Task: estimate the PBEsol ΔSCF on r2SCAN+rVV10 geometries result for a surface Ru atom (bonded to 6 Al and 4 Ru, and to Cl of the adsorbate; level with the adsorbate-free surface's top heavy atom; one of 3 alike) beside reacted WOCl4 (split into Cl3OW (on Al and Ru) and Cl (on Al and Ru)) on clean RuAl(110) surface (adsorption density 1.00 nm⁻²) (remark: its lab check passed, but had no case like this; other products may be lower).
Answer: Ru 3d5/2 binding energy shift relative to the substrate peak -0.04 eV